crystal	symmetry	case	method	remark	result
the gas-phase dissociative electron attachment e⁻ + AlMe(SiH3) → Al(SiH3) + CH3⁻	-	-	ωB97M-V//ωB97X-D3(BJ)	not checked against measurements	0 K thermochemical threshold energy 1.92 eV
adsorbed cyclo[CH(SiH₂)CHCHCHCH] on the Si-terminated CoSi₂(111) surface	-	-	rev-vdW-DF2	this method missed its lab check	formation energy taking SiH₄(g), CH₄(g) and H₂(g) as reference states 4.77 eV
wurtzite CoO(0001) with 5.7 bridging OH per nm² (a model of cobalt's native oxide)	-	H2O adsorbed on a full inhibitor layer of acetylacetone (enol) (bound by Hacac + OH* → C5H7O2* + H2O; 2.8 per nm²), 1.40 nm² cell	transition-state theory on rev-vdW-DF2//r²SCAN+rVV10	r2SCAN+rVV10 missed its lab check on layers' densities and losses; includes a rearrangement of the surface; this method nearly closes the oxide's gap	Arrhenius activation energy of molecular desorption at 250 °C 1.00 eV; log10 of the molecular desorption rate constant in s⁻¹ at 150 °C 5.3; log10 of the molecular desorption rate constant in s⁻¹ at 250 °C 7.6; log10 of the molecular desorption rate constant in s⁻¹ at 350 °C 9.1; log10 of the molecular desorption rate constant in s⁻¹ at 450 °C 10.2
OH-terminated α-cristobalite SiO₂(101) bearing 4.9 single Si–OH groups per square nanometer	-	O atom (bonded to C and Sn; accepting an H bond from O; one of 4 alike) of intact adsorbed Sn(OMe)4, 0.61 nm⁻² coverage	r²SCAN+rVV10	-	bond length d(O-C) 1.42 Å; bond length d(O-Sn) 2.00 Å; H···A distance as acceptor A in O–H···A 1.89 Å; vertical distance above the highest heavy atom of the adsorbate-free surface 2.2 Å
monoclinic ZrO2	P21/c	Ga on Zr's site, charge -1	r2SCAN meta-GGA	-	dNN(Ga–O) 1.93 Å; bond-stretching force constant k between Ga and its nearest O neighbor 6.0 eV/Å²; 2nd shortest Ga-O interatomic distance around Ga 1.99 Å; bond-stretching force constant between gallium and its 2nd closest oxygen atom 2.8 eV/Å²; 3rd shortest Ga–O interatomic distance 2.05 Å; Ga–O stretching force constant for the 3rd nearest O atom 1.6 eV/Å²
gaseous FeF(CO)2⁻	-	triplet, anion of: dicarbonylfluoroiron	ωB97X-D3(BJ)	-	ZPE 0.449 eV; lowest harmonic vibrational frequency 69 cm-1; max. harmonic vib. freq. 1987 cm-1
decomposition of CH₂CH* into CH₂C* and H* over the Mo/Si-terminated (110) facet of MoSi₂ in its tetragonal phase	-	-	optB88-vdW//rev-vdW-DF2	not checked against measurements	energy of reaction with all species adsorbed separately -0.29 eV
a-In-Zn-O (cation ratio In:Zn = 1:2)	-	O atom (bonded to 2 In and 2 Zn; 3.21 Å from the defect) (the higher in coupling of 2 such) at an O vacancy holding one H (charge -1; as H on metal; the missing O was bonded to 4 In; nearest metals In at 1.9 Å, In at 2.2 Å, In at 2.3 Å, In at 2.7 Å and Zn at 2.9 Å)	r2SCAN meta-GGA	such values missed their lab check; a learned potential made the glass; it may ionize in a larger cell; metals trap two of the electrons, and in HSE06 such forms are almost never as stable as charge +1	¹⁷O QCC (C_Q) 3.32 MHz; ηQ 0.31
amorphous phase of In-Ga-Zn-O with 2:2:1 cation stoichiometry	-	O atom (bonded to 3 In and 1 Ga at 2.04 to 2.36 Å), quenched structure 6, no defects	r²SCAN with semicore states	such values missed their lab check; a learned potential made the glass	¹⁷O QCC (C_Q) 2.89 MHz
gaseous IrCl2(OH)⁻	-	doublet, anion of: dichloro(hydroxo)iridium	ωB97X-D3(BJ)	-	ZPE 0.435 eV; lowest harmonic vibrational frequency 71 cm-1; max. harmonic vib. freq. 3780 cm-1
H-covered Si(001)-2×1	-	reaction BCl3(g) + H* → BCl2* + HCl(g) (exchange with a surface group; the two bonds swap partners) at a surface Ge atom next to Si, 2.36 nm² surface cell	transition-state theory on HSE06-D3(BJ)//r²SCAN+rVV10	not checked against measurements	log rate (base 10, s⁻¹ per free site) with the gas at 1 Torr as the initial state, at 400 °C -5.7; log rate (base 10, s⁻¹ per free site) with the gas at 1 Torr as the initial state, at 600 °C -3.8; log rate (base 10, s⁻¹ per free site) with the gas at 1 Torr as the initial state, at 800 °C -2.5; log rate (base 10, s⁻¹ per free site) with the gas at 1 Torr as the initial state, at 1000 °C -1.6; log₁₀ of the first-order rate constant for reaction from the adsorbed state, in s⁻¹, at 400 °C 2.5; log₁₀ of the first-order rate constant for reaction from the adsorbed state, in s⁻¹, at 600 °C 4.8
gaseous CF3OCF=CF2	-	name: perfluoro(methyl vinyl ether)	CCSD(T)//ωB97X-D3(BJ)	not checked against measurements	first VDE of the corresponding monoanion 2.19 eV
the aqueous cleavage of the Hf-O bond of Hf(OH)3-OHf(OH)3 (a cluster model of HfO2) by OH⁻	-	2 further explicit waters, etchant at 1 mol/L, hydrolysis	ωB97M-V/C-PCM//B3LYP-D4	this method missed its lab check; the change with temperature is unreliable; the metal has fewer neighbors than in many solids, so may react far more easily than its film; the metal may hold too few waters; ωB97M-V's barriers on metals are below measured ones; forms with a further bridge, which can be much lower, were left out	base-10 logarithm of the per-bond Eyring rate in s⁻¹ at 80 °C and an etchant concentration of 1 mol L⁻¹ 1.0
Mo₃Al	Pm-3n, #223	cobalt substituting for aluminum (CoAl)	RPBE	-	μ_Co of the defect atom (local, > 0 if aligned with the cell moment) 1.30 μ_B
amorphous In-Ga oxide (In:Ga = 1:1)	-	O atom (neighbours Ga at 1.85 Å (which has 4 O), Ga at 1.91 Å (4 O), Ga at 1.91 Å (4 O)), defect-free, quenched sample 2, 1 eV broadening, energy scale calibrated to ZnO's measured peak	LAK with a full core hole on r²SCAN geometries	such values missed their lab check; a learned potential made the glass	O K-edge absorption onset at a cross section of 0.25 Mb 533.11 eV; centroid energy of the O K-edge absorption spectrum between 528 and 548 eV 538.66 eV; E_peak (O K-edge XAS, peak 1 of 3) 535.1 eV; O K-edge NEXAFS peak energy (2nd peak out of 3) 541.3 eV; O K-edge photoabsorption peak location (no. 3 of 3) 545.0 eV
interstitial H in a non-crystalline In-Ga-Zn mixed oxide (In:Ga:Zn = 1:4:1 by moles of metal)	-	averaged over all O with 2 Ga and 1 Zn nearest neighbours	r2SCAN meta-GGA	a learned potential made the glass; not checked against measurements	site energy relative to the O-site mean in charge state +1 -0.02 eV
Al(CH₃CH(CH₃)O)(CH₃)₂(ads) on gamma-TiAl(110) (Al-terminated)	-	-	rev-vdW-DF2	-	ΔE_ZPE upon adsorption 0.02 eV; q_Bader(ads) -1.03 e; ΔΦ_ads at an area of 1.37 nm² per adsorbate -0.42 eV; highest unscaled harmonic adsorbate frequency ω_max 3017 cm-1
low-density a-InGaZnO₄ (ρ = 5.24 g/cm³)	-	In atom (bonded to 5 O; 3.67 Å from the defect) at interstitial H (charge -1; as H on metal; nearest metals Ga at 1.6 Å, Ga at 1.8 Å, Ga at 2.6 Å, Zn at 2.7 Å and Zn at 3.4 Å)	HSE06 on r²SCAN geometries	such values missed their lab check, which had only other elements; a learned potential made the glass; usually not the lowest form at this charge	¹¹⁵In quadrupole coupling C_Q (eQV_zz/h) -310 MHz
bare TiN(100) surface	-	reaction C4H9S* + H2O → BuSH + OH* at a full inhibitor layer of butanethiol (bound by BuSH → C4H9S* + ½ H2; 5.6 per nm²), 1.78 nm² supercell	r²SCAN+rVV10	-	Bader net atomic charge of the reacting S at the saddle point -0.40 e; Bader net atomic charge of the reacting O at the saddle point -1.20 e; Bader net atomic charge of the reacting H at the saddle point 0.39 e
gas-phase reaction Al(iPr-amd)Cl2 → Al(CH3)Cl2 + CH3CH(CH3)NC(CH3)NCHCH3	-	iPr-amd: N,N'-diisopropylacetamidinate	ωB97M(2)//PBE0-D3(BJ)	not checked against measurements	enthalpy of reaction at 298 K 287.1 kJ/mol
heavily tin-doped β-Ga₂O₃ (C2/m) with dopants occupying 8.33% of the gallium sites (3.2×10²¹ atoms/cm³)	-	periodic supercell, dopant charge state q = 0, site next to 6 O, undoped r2SCAN cell parameters, site point group m, SOC not included	r2SCAN meta-GGA	not checked against measurements	EF relative to the CB edge (undoped host, equal number of excess electrons, jellium countercharge) 1.909 eV
amorphous phase of In-Ga-Zn-O with 1:3:2 cation stoichiometry	-	Zn atom (neighbours O at 1.88, 2.02 and 2.27 Å; H at 1.57 Å; nearest metal Zn at 3.11 Å; 1.57 Å from the defect) at an O vacancy holding two H (charge 0; as two H on metals; the missing O was bonded to 1 Ga and 3 Zn; nearest metals Ga at 1.8 Å, Zn at 2.0 Å, Zn at 2.2 Å, Zn at 2.2 Å and Ga at 3.0 Å)	r2SCAN meta-GGA	such values missed their lab check; a learned potential made the glass; the sign means little, as η is near 1	nuclear quadrupole coupling constant C_Q of ⁶⁷Zn 38.1 MHz; ηQ 0.90
LiAg2Ge	Fm-3m	-	RPBE + Boltzmann transport with electron-phonon scattering	the same calculation in r2SCAN missed its lab check	phonon-limited electrical resistivity at 295 K 15.5 μΩ cm; electron mean free path at 295 K, ρλ/ρph 8.44 nm
shorted SrRuO₃(001)/PbTiO₃(001)/SrRuO₃(001) MFM stack (tetragonal P4mm ferroelectric, SrO electrode termination)	-	17 cation planes thick, ending in TiO2, cubic perovskite SrRuO3 strained to fit the film, abrupt single-domain model, with Hf in place of all the outermost cations at its top interface, polarized away from the top interface, at the interface that the polarization points away from	r²SCAN+rVV10	not checked against measurements	distance along the interface normal from the film's last cations to the 1st electrode layer 2.30 Å; vertical buckling in the electrode's terminating layer at the interface 0.25 Å; Bader charge per unit area of the electrode half nearer the interface 2.64 e/nm²; ⟨q_Bader⟩ of the film's outermost O atoms -1.34 e; maximum vertical offset Δz of the film's O from its outermost cations (positive toward the electrode) 0.45 Å